Calculated properties

Mg4Bi2O9 in P-3c1
functional: DFT-r2SCAN
remark: doubtful: it includes the strain energy of another functional's geometry
ΔHf: -2.03 eV atom⁻¹

InScAl2N4 in Pmm2
functional: PET-OMAD-S (machine-learned potential)
ΔHf: -1.07 eV atom⁻¹

MoReS4 in P-6m2
functional: DFT (LDA)
remark: doubtful: it includes the strain energy of another functional's geometry
ΔHf: -0.77 eV atom⁻¹

c-ZrO2
functional: DFT-PBE
ΔHf: -3.38 eV atom⁻¹
expt.: ZrO2 (phase not stated): formation enthalpy -258.2 kcal/mol (298 K)

La2RuAlO6 in P4/mmm
functional: DFT-PBE
ΔHf: -2.59 eV atom⁻¹

ZnNiC2O6 in R-3
functional: DFT-PBE
ΔHf: -1.29 eV atom⁻¹

InGa3Se4 in P3m1
functional: r2SCAN+D3(BJ)
ΔHf: -0.66 eV atom⁻¹

KLiTa2O6 in Amm2
functional: DFT-PBEsol
remark: doubtful: it includes the strain energy of another functional's geometry
ΔHf: -2.70 eV atom⁻¹

NbMoS4 in P-6m2
functional: DFT-PBE
remark: doubtful: it includes the strain energy of another functional's geometry
ΔHf: -0.96 eV atom⁻¹

Hf2WVO8 in Cmmm
functional: BLYP
remark: doubtful: it includes the strain energy of another functional's geometry
ΔHf: -2.95 eV atom⁻¹

Fe6GeAs in R-3m
functional: DFT-PBEsol
ΔHf: -0.13 eV atom⁻¹

HfSi3C2Ge2 in P3m1
functional: DFT (LDA)
ΔHf: 0.12 eV atom⁻¹

Si3Ge2 in R-3m
functional: PET-OMat-S (machine-learned potential)
remark: doubtful: it includes the strain energy of another functional's geometry
ΔHf: 0.53 eV atom⁻¹

AuYO2 in P4mm
functional: rev-vdW-DF2
ΔHf: -1.66 eV atom⁻¹

In2GaP2Sb in Imm2
functional: SCAN
ΔHf: -0.28 eV atom⁻¹

Co2Pt2SiGe in P3m1
functional: PET-OMat-S (machine-learned potential)
ΔHf: -0.30 eV atom⁻¹